Q: What does PET-OMat-S (machine-learned potential) give for CeCoAs2 [P4/nmm]?
A: The K0 is 86 GPa.

Q: What does rVV10 give for NbWMoS6 [P3m1]?
A: The elastic stiffness constant C33 is 56.69 GPa, the elastic stiffness constant C44 is 14.23 GPa and the Hill-averaged Poisson ratio is 0.251.

Q: What does LDA give for Cu2CdSnTe4 [Aem2] (remark: doubtful: it includes the strain energy of another functional's geometry)?
A: The formation energy per atom is -0.09 eV/atom.

Task: estimate the PBE0 result for InAl5SbAs5 [P3m1].
Answer: theoretical energy gap 1.90 eV

Q: What does optB88-vdW give for Y3Ni4As4 [Immm] (remark: doubtful: it includes the strain energy of another functional's geometry)?
A: The formation energy per atom is -0.90 eV/atom.

Task: estimate the r²SCAN result for GaAl4Sb5 [I-4m2].
Answer: average volume per atom 29.4 Å^3/atom

Q: What does r²SCAN give for Zn3SnSe4 [I-42m]?
A: The theoretical smallest direct gap is 1.749 eV.

Q: What does AM05 give for B7N5P2 [R3m]?
A: The electronic density of states near the Fermi level (within about 0.4 eV) is 0.055 states/eV per atom.